First-principles data

hybrid DFT (HSE06) run on PbSnSe2 [P4/nmm, tetragonal], (100)-oriented surface, 4.4 Å thick film (remark: doubtful: it includes the strain energy of another functional's geometry) finished: surface energy γ = 0.13 J/m^2
DFT-PBEsol run on MgLaZnIn [F-43m, cubic], (110)-oriented surface, 5.1 Å thick film finished: surface energy γ = 0.92 J/m^2
WC run on HP-LaPdSn, (10-10)-oriented surface, 19.7 Å thick film (remark: doubtful: it includes the strain energy of another functional's geometry) finished: surface energy γ = 1.20 J/m^2
vdW-DF3-opt1 run on AgInBi [Immm], (001) surface, 11.7 Å film (remark: doubtful: it includes the strain energy of another functional's geometry) finished: surface energy γ = 0.84 J/m^2
PBEsol+SOC run on U2SbN2 [I4/mmm, tetragonal], (101)-oriented surface, 10.9 Å thick film finished: surface energy γ = 1.46 J/m^2
hybrid DFT (HSE06) run on La2RhAs2 [P6_3/mmc, hexagonal], (11-20)-oriented surface, 6.4 Å thick film (remark: doubtful: it includes the strain energy of another functional's geometry) finished: surface energy γ = 1.22 J/m^2
MS-B86bl run on PbO2 [Pnma, orthorhombic], (100)-oriented surface, 12.2 Å thick film (remark: doubtful: it includes the strain energy of another functional's geometry) finished: surface energy γ = 0.36 J/m^2
MACE-MPA-0 (machine-learned potential) run on Y2BiTe [R-3m, rhombohedral], (11-20)-oriented surface, 10.9 Å thick film finished: surface energy γ = 0.70 J/m^2
hybrid DFT (HSE06) run on Ca4ZnO5 [I4, tetragonal], (110)-oriented surface, 10.4 Å thick film finished: surface energy γ = 1.21 J/m^2
DFT-PBEsol run on SrCu4Ga4 [I4/m, tetragonal], (100)-oriented surface, 8.3 Å thick film finished: surface energy γ = 1.04 J/m^2
optB86b-vdW run on MgAg2TiSe4 [I-4, tetragonal], (100)-oriented surface, 14.8 Å thick film (remark: doubtful: it includes the strain energy of another functional's geometry) finished: surface energy γ = 0.46 J/m^2
DFT-PBEsol run on Ag2Sn [I4/mmm], (100) surface, 7.3 Å film finished: surface energy γ = 0.82 J/m^2